Formula & Symmetry & System & Theory & Result \\
\hline
Pt$_4$NiCu$_4$ & I4/mmm & (001) surface, 7.3 Å thick & GGA-PBEsol & density of states within about 0.2 eV of the Fermi level 1.070 states/eV per atom \\
Y$_3$TaPd$_{12}$ & P4/mmm & neutral antisite Y on the Pd sublattice (site 4 of 5), relative to the pure elements, supercell of 32 atoms & PET-OMAD-S (machine-learned potential) & formation energy 1.0 eV \\